Q: What does PBEsol give for tetragonal TiHfGe2O8 (I-4)?
A: The computed minimum direct energy gap is 2.668 eV.

Task: estimate the PBE0@PBE result for trigonal ordered Ga0.5Al0.5Sb (P3m1) (uniaxial [11-20] strain of +0.75%).
Answer: computed minimum direct energy gap 1.513 eV

In the lab, WO3 (P21/c) at ambient pressure shows a smallest direct gap of 3.5 eV (direct optical gap, photoelectrochemical).
Task: estimate the r2SCAN result for tetragonal WO3 (tungsten trioxide) (P-42_1m) (P = 8 GPa).
Answer: computed minimum direct energy gap 1.462 eV

Q: What does HSE03 give for trigonal ZnMg2O3 (P-3m1) (+1% (0001) biaxial strain)?
A: The computed minimum direct energy gap is 4.675 eV.

Task: estimate the LDA result for orthorhombic HfSnO4 (Cmmm) (in the unit cell of SnGeO4).
Answer: computed minimum direct energy gap 3.325 eV

Task: estimate the GW (G0W0@PBE) result for cubic cesium lead bromide.
Answer: computed minimum direct energy gap 2.728 eV

Task: estimate the HSE06@PBE result for tetragonal ordered Ge0.25Sn0.75O (P4mm) (in the unit cell of CdSn3O4).
Answer: computed minimum direct energy gap 2.135 eV

In the lab, Ga0.5In0.5As (alloy, F-43m) shows a band gap of 0.72 eV (polycrystal, 300 K, direct, n = 5e16 to 2.5e18 cm-3, photoconductivity).
Task: estimate the PBE0 result for CuPt-ordered InGaAs2 (R3m) (+1.5% uniaxial strain along [0001]).
Answer: computed minimum direct energy gap 1.009 eV

Task: estimate the SCAN result for monoclinic WGeSiO6 (P2).
Answer: computed minimum direct energy gap 1.517 eV

Task: estimate the HSE06@PBE result for monoclinic GeSi2O6 (C2) (+2% (001) biaxial strain).
Answer: computed minimum direct energy gap 6.621 eV

Task: estimate the PBEsol result for monoclinic AlCu2LaO4 (C2/m) (P = 10 GPa).
Answer: computed minimum direct energy gap 1.665 eV

Experimentally, MgTiO3 (geikielite, R-3) has a band gap of 3.7 eV.
Q: What does HSE06 give for monoclinic MgTiO3 (magnesium titanate) (C2/m)?
A: The computed minimum direct energy gap is 4.577 eV.

Q: What does PBEsol give for orthorhombic Ti2HfPb3O9 (Cmmm) (P = 6 GPa)?
A: The computed minimum direct energy gap is 2.076 eV.

Task: estimate the r2SCAN+D3(BJ) result for rhombohedral LiICl2 (R-3m) (P = 4.5 GPa).
Answer: computed minimum direct energy gap 1.974 eV

Experimentally, In0.5Al0.5P (alloy, F-43m) has a smallest direct gap of 2.61 eV (film, 6e+17 carriers per cm³, p-type cladding layer in laser structure, photoreflectance).
Q: What does GW (G0W0@PBE) give for tetragonal ordered In0.5Al0.5P (P-4m2) (uniaxial [110] strain of +1%)?
A: The computed minimum direct energy gap is 2.247 eV.

Q: What does PBE0@PBE give for triclinic MgH2MoO5 (P-1) (uniaxial [001] strain of -1%)?
A: The computed minimum direct energy gap is 6.708 eV.